compound	system	method	remark	initial-state O 1s core-level binding energy shift relative to the O average in the defect-free film [eV]	change in the atom's initial-state O 1s binding energy on introducing the defect [eV]
amorphous Ga-Zn oxide (Ga:Zn = 1:1)	O atom (bonded to 2 Ga and 1 Zn; 2.69 Å from the defect) at interstitial H (charge -1; as H on metal; nearest metals Zn at 1.7 Å, Zn at 1.9 Å, Ga at 2.4 Å, Ga at 3.2 Å and Zn at 3.3 Å)	r²SCAN	not checked against measurements; a learned potential made the glass; usually not the lowest form at this charge; without the cell's charged background, about 0.2 eV higher per unit of positive charge; with the core hole its sign may differ	-0.19	-0.05
amorphous oxide with a metal composition of In:Ga:Zn = 4:2:3	O atom (bonded to 1 In, 1 Ga and 1 Zn; 3.57 Å from the defect) at an O vacancy (charge +2; the missing O was bonded to 1 In, 1 Ga and 1 Zn; nearest metals Zn at 2.2 Å, In at 2.2 Å, Ga at 2.3 Å, Zn at 3.3 Å and In at 3.4 Å)	r²SCAN	not checked against measurements; a learned potential made the glass; without the cell's charged background, about 0.2 eV higher per unit of positive charge; with the core hole its sign may differ	-0.14	0.07